DFT (PBEsol) gives Te substituting for Se (site 1 of 2) in a sheet of Sb2Se3 (1 in 18) a cell length a of 4.146 Å, a cell parameter along the b axis of 12.92 Å, a thickness d from the bottommost to the topmost atom of 3.350 Å, a ⟨d⟩ from the doped site to its 2 NNs of 2.825 Å and a ΔA_atom/A_atom of 0.609 %. r2SCAN meta-GGA gives the As5PSc6 (010) surface (space group C2/m, #12) (11.4 Å film) a calculated band-gap energy of 0.00 eV. PBEsol+D3(BJ) gives tellurium incorporated on the selenium sublattice (site 2 of 2) in RbSe (space group P31m, #157) (1 in 18) a calculated maximum gap around the Fermi energy of 0.818 eV and a calculated energy gap between occupied and unoccupied states of 0.818 eV. PET-OMAD-S+D3(BJ) (machine-learned potential) predicts that ordered BiSe0.75S1.25 (space group Cm, #8) has an atomic volume of 23.0 Å³ per atom. DFT (PBEsol) gives Sr (space group Im-3m) an electronic DOS in a window of about ±0.4 eV centered on the Fermi energy of 1.408 states/eV per atom. MACE-MPA-0 (machine-learned potential) predicts that Br6CaCsSb (space group P312, #149) has a Voigt–Reuss–Hill shear modulus of 3.97 GPa, a polycrystalline Young's modulus (Hill) of 10.46 GPa, an elastic modulus C11 of 18.71 GPa, an elastic modulus C12 of 9.04 GPa, an elastic modulus C13 of 6.15 GPa and an elastic modulus C33 of 10.89 GPa. MACE-MPA-0 (machine-learned potential) predicts that a neutral Co vacancy in FeCoP4 (space group P2/m) (24-atom cell, from the pure elements) has an energy of formation of 3.08 eV. r²SCAN+rVV10 predicts that the neutral copper interstitial in BiGaGe3Te6 (space group Cm, #8) (33-atom cell, from the pure elements) has an energy of formation of 0.57 eV. HSE12s gives the B6Ba (311) surface (space group Pm-3m, #221) (3.8 Å film) an ionization energy of 3.36 eV. DFT (PBEsol) gives a (100) film of Ta2WTiC4 (about 9 Å thick, with Hf for the outermost Ti) a WF of 3.58 eV. HSE06 hybrid DFT predicts that the CaO2 (010) surface (space group C2/c, #15) (7.1 Å film) has a calculated band-gap energy of 3.88 eV. MACE-MPA-0 (machine-learned potential) predicts that Sc2GeTe (space group P63/mmc) has a Voigt–Reuss–Hill shear modulus of 44.68 GPa, a polycrystalline Young's modulus (Hill) of 109.3 GPa, an elastic modulus C11 of 109.4 GPa, an elastic modulus C12 of 32.52 GPa, an elastic modulus C13 of 45.85 GPa and an elastic modulus C33 of 132.2 GPa.